DFT results

1. α-Ge, hydrogen-aluminum pair (H(i)–Al(Ge)), at the measured lattice, charge 0, atom: Ge with 1 H at 1.59 Å and 3 Ge at 2.43 to 2.44 Å, 1.6 Å from the defect: r2SCAN ΔSCF (remark: such values missed their lab check; one k-point can split like atoms by about 0.3 eV) core-level Ge 2p binding-energy shift (relative to the perfect crystal) 0.44 eV, initial-state part of the Ge 2p shift (relative to the perfect crystal) 0.36 eV, final-state (screening) part of the Ge 2p shift (relative to the perfect crystal) 0.08 eV